HSE06+D3(BJ) predicts that a Sn-on-As substitution (SnAs) in ScAsS3 [Pnma, orthorhombic] (sublattice concentration 1/8) (remark: doubtful: it includes the strain energy of another functional's geometry) has a substitutional energy of -0.45 eV.
r2SCAN predicts that P substituting for S in TiNb3S6 [P6322] (1 in 24) (remark: doubtful: the run may have ended in a false, metastable or unconverged electronic or spin state) has a substitutional energy of 1.07 eV.
PBEsol gives BiY4Te3 [Cmmm, orthorhombic] a ΔH_f of -1.29 eV atom⁻¹.
LDA gives the (110) surface of Fe2PtAl3 [P4/mmm] (8.2 Å film) a net magnetization of 0.37 μB per atom.
r2SCAN gives NbHf2VC4 [C2/m, monoclinic] a D(E) averaged from about 0.2 eV below to about 0.2 eV above E_F of 0.378 states/eV per atom.
HSEsol predicts that the (110) face of GaGe2Bi [I-42d, tetragonal] (8.5 Å thick layer) has a calculated energy gap of 0.00 eV.
r2SCAN gives the (010) face of Ga2InZnBa [Imm2, orthorhombic] (11.3 Å thick layer) a surface energy γ of 0.74 J/m2.
PET-OMat-S (machine-learned potential) gives a Cl-on-Se substitution (ClSe) (site 1 of 2) in CuPd3Se6 [R3, rhombohedral] (sublattice concentration 1/24) a substitutional energy of -0.45 eV.